Cu2(OH)Cl3 (#2) / r2SCAN+rVV10 / atomic volume: 16.6 Å3/atom
TlRe3Te4Cl2 (#2) / r2SCAN+rVV10 / calculated bandgap: 0.93 eV
Sr5La2Mn2O10 (I4/mmm) / r2SCAN+U (remark: the magnetic order is undecided) / largest site-resolved magnetic moment: 3.47 μ_B / magnetic polarization J: 0.31 T / magnitude of the spin polarization at the Fermi level: 87 % / energy change from FM to the most stable non-FM ordering: 0.0 meV per magnetic atom
MnCrO3 (#146) / r2SCAN+U / atomic volume: 9.9 Å3/atom